First-principles data

| compound | case | theory | remark | eigenvalue of A(²⁹Si) closest to zero [MHz] | ²⁹Si A-tensor principal component of second-largest magnitude [MHz] | silicon-29 hyperfine interaction along the principal axis of strongest coupling [MHz] |
|---|---|---|---|---|---|---|
| diamond cubic Si | Sn(Si)-C(i), charge +1, spin 1/2, about Cs symmetry, nucleus: Si with 4 Si at 2.33 to 2.36 Å, 3.39 Å from the atom with the most spin, mean of 2 alike | HSE | sensitive to the k-mesh; the isotropic part lacks core polarization | -17.7 | -18.2 | -34.0 |